Computed values

| Crystal | Symmetry | Theory | Remark | Theoretical energy gap [eV] |
|---|---|---|---|---|
| Pr2O2(CO3) | Fmm2 | r2SCAN | 4f levels left out | 4.84 |